Simulation summary

r2SCAN gives diffusion of the interstitial H along the coincidence interface of RuAl(110) with Ti-terminated TiN(111) (commensurate 13:21 interface supercell, rotated 11.3°, TiN strained 1.7%/-1.2%) (remark: this method missed its lab check; an idealized interface) a segregation energy from the same defect in bulk RuAl (negative if bound) of -0.63 eV.